Computed values

When Ca6 N2 Te3 [R-3c] is calculated with r2SCAN with spin–orbit coupling, the magnitude of the valence-band spin splitting is 0.00 meV, the coefficient α of the SOC-induced valence-band spin splitting is 0.00 eV Å, the conduction band spin-splitting energy is 0.00 meV and the conduction-band spin-splitting coefficient α is 0.00 eV Å.
We ran r2SCAN with spin–orbit coupling on Ge2 Na2 S6 Zn1 [Cc] and found that its magnitude of the valence-band spin splitting is 0.00 meV and its conduction band spin-splitting energy is 1 meV.
When Ga1 La3 O6 [Cmc2_1] is calculated with r2SCAN with spin–orbit coupling, the magnitude of the valence-band spin splitting is 15 meV, the coefficient α of the SOC-induced valence-band spin splitting is 0.10 eV Å and the conduction band spin-splitting energy is 0.00 meV.
We ran r2SCAN with spin–orbit coupling on Br4 Li1 Mg1 Rb1 [P2_1/m] and found that its magnitude of the valence-band spin splitting is 0.00 meV, its coefficient α of the SOC-induced valence-band spin splitting is 0.00 eV Å, its conduction band spin-splitting energy is 0.00 meV and its conduction-band spin-splitting coefficient α is 0.00 eV Å.
We ran r2SCAN with spin–orbit coupling on ordered HgI0.5Br1.5 [Pmm2] and found that its magnitude of the valence-band spin splitting is 25 meV, its coefficient α of the SOC-induced valence-band spin splitting is 0.40 eV Å, its conduction band spin-splitting energy is 0.00 meV and its conduction-band spin-splitting coefficient α is 0.22 eV Å.
We ran r2SCAN with spin–orbit coupling on indium phosphate [Pnma] and found that its magnitude of the valence-band spin splitting is 0.00 meV, its coefficient α of the SOC-induced valence-band spin splitting is 0.00 eV Å, its conduction band spin-splitting energy is 0.00 meV and its conduction-band spin-splitting coefficient α is 0.00 eV Å.
We ran r2SCAN with spin–orbit coupling on Cs2Al2O(OH)6 [Aea2] and found that its magnitude of the valence-band spin splitting is 0.00 meV and its conduction band spin-splitting energy is 0.00 meV.
When Bi1 Cl6 Cs1 Pb1 [P312] is calculated with r2SCAN with spin–orbit coupling, the magnitude of the valence-band spin splitting is 4 meV, the conduction band spin-splitting energy is 18 meV and the conduction-band spin-splitting coefficient α is 0.21 eV Å.
When Cl12 Rb4 Sb1 Sc1 [P4/mmm] is calculated with r2SCAN with spin–orbit coupling, the magnitude of the valence-band spin splitting is 0.00 meV, the coefficient α of the SOC-induced valence-band spin splitting is 0.00 eV Å, the conduction band spin-splitting energy is 0.00 meV and the conduction-band spin-splitting coefficient α is 0.00 eV Å.
We ran r2SCAN with spin–orbit coupling on 2H-WSe2 [P63/mmc] and found that its magnitude of the valence-band spin splitting is 0.00 meV, its coefficient α of the SOC-induced valence-band spin splitting is 0.00 eV Å, its conduction band spin-splitting energy is 0.00 meV and its conduction-band spin-splitting coefficient α is 0.00 eV Å.
We ran r2SCAN with spin–orbit coupling on Pd2 S3 Sr1 [P4_12_12] and found that its magnitude of the valence-band spin splitting is 0.00 meV and its conduction band spin-splitting energy is 0.00 meV.
When C12H28Cs2MgN12O22 [P-1] is calculated with r2SCAN with spin–orbit coupling, the magnitude of the valence-band spin splitting is 0.00 meV, the coefficient α of the SOC-induced valence-band spin splitting is 0.00 eV Å, the conduction band spin-splitting energy is 0.00 meV and the conduction-band spin-splitting coefficient α is 0.00 eV Å.